First-principles data

| formula | symmetry | method | calculated lowest direct band-gap energy E_dir [eV] |
|---|---|---|---|
| CsCaScF6 | No. 174 | PBEsol | 5.907 |